Simulation summary

transition-state theory on optB88-vdW//r²SCAN+rVV10 predicts that the reaction Hf(NO3)4 → Hf(NO3)3* + NO3* at a full inhibitor layer of aniline (bound by aniline + OH* → C6H6N* + H2O; 4.2 per nm²) on amorphous HfO2 with 6.7×10¹⁴ OH/cm² (cell footprint 1.19 nm², gas pressure set to 10 Pa) (remark: not checked against measurements; a higher saddle may lie on the way; from a constrained structure, not a true saddle; one patch of a glass that a learned potential made; with estimated vibrations) has a log10 of the rate constant of the reaction from the adsorbed state in s⁻¹ (250 °C) of -13.8.
transition-state theory on optB88-vdW//r²SCAN+rVV10 predicts that the reaction N-H* + Hf(MeCp)2Me(OMe) → N-Hf(MeCp)2(OMe)* + CH4 (Hf(MeCp)2Me(OMe) = methoxo(methyl)bis(methylcyclopentadienyl)hafnium) on α-cristobalite SiO2(101) slab terminated with NH2 at 4.9 groups/nm² (cell footprint 1.63 nm², gas pressure set to 10 Pa) (remark: r2SCAN+rVV10 missed its lab check on sticking probabilities; the slab has a lower form; the surface is metastable, as it has a lower form; with estimated vibrations) has a log10 of the rate constant of the reaction from the adsorbed state in s⁻¹ (250 °C) of -2.2.